Simulation summary

r2SCAN meta-GGA predicts that NaNiCu3As2 [R3m] has a calculated energy gap of 0.0 eV.
r2SCAN meta-GGA gives VTcO6 [P1] a calculated energy gap of 1.2 eV.
HSE06 hybrid DFT gives Rb4CaSb2 [R-3m] a calculated energy gap of 0.6 eV.
DD-RSH-CAM with spin-orbit coupling gives CsAgH2 [P4/mmm] a calculated energy gap of 3.5 eV.
HSE06 hybrid DFT gives trigonal Rb2GeF6 a calculated energy gap of 8.7 eV.
G0W0 with spin-orbit coupling predicts that AsSeI [P21/c] has a calculated energy gap of 2.2 eV.
HSE06 hybrid DFT predicts that RbBiTi2O6 [R3m] has a calculated energy gap of 4.1 eV.
DD-r²SCANH with spin-orbit coupling gives LiBi(CO3)2 [P21/m] a calculated energy gap of 5.6 eV.
rev-vdW-DF2 gives Hg2HfCl6 [P-1] a calculated energy gap of 2.4 eV.
HSE06 hybrid DFT gives LiTiNSe [Pmmn] a calculated energy gap of 0.4 eV.
DFT (PBEsol) gives ThRu2SiC [Cmcm] a calculated energy gap of 0.0 eV.
Experimentally, NaI (Fm-3m) has a band gap of 5.9 eV. DD-RSH-CAM with spin-orbit coupling gives NaI [P63/mmc] a calculated energy gap of 6.2 eV.